{"formula": "MgMoO4", "sg": "P21/c", "xc": "PBEsol", "elastic Debye temperature [K]": 218.7}
{"formula": "Rh2PtCu2Al3", "sg": "Cmm2", "xc": "PBEsol", "elastic Debye temperature [K]": 351.5}